{"compound": "single Rh adatom on Rh(111) with 25% of the surface-layer atoms replaced by W", "method": "PBEsol", "remark": "the added element's arrangement is assumed", "shortest distance to an Rh atom at the transition state of the lowest-barrier hop [Å]": 2.41, "saddle-point height over the outermost atom of the clean surface, lowest-energy hopping path [Å]": 1.92, "q_Bader(TS), lowest-barrier hop [e]": -0.04, "magnitude of the adatom's Hirshfeld spin moment at the transition state of the lowest-barrier hop [μ_B]": 0.00}
{"compound": "a single Cu adatom on two layers of pseudomorphic Rh on Ru(0001)", "method": "PBEsol", "remark": "the added element's arrangement is assumed", "shortest distance to an Rh atom at the transition state of the lowest-barrier hop [Å]": 2.39, "saddle-point height over the outermost atom of the clean surface, lowest-energy hopping path [Å]": 1.88, "q_Bader(TS), lowest-barrier hop [e]": 0.19, "magnitude of the adatom's Hirshfeld spin moment at the transition state of the lowest-barrier hop [μ_B]": 0.00}
{"compound": "single Mo adatom on one layer of pseudomorphic Rh on Ir(111)", "method": "r2SCAN+rVV10", "remark": "the program warned about an electronic state; the added element's arrangement is assumed", "closest Rh separation at the energetically most favourable adsorption site [Å]": 2.29, "adatom height at the lowest-energy site, relative to the outermost atom of the clean surface [Å]": 1.63, "Bader charge in the ground-state adsorption site [e]": 0.74, "adatom local spin magnetic moment, magnitude, by Hirshfeld analysis at the energetically most favourable site [μ_B]": 0.00}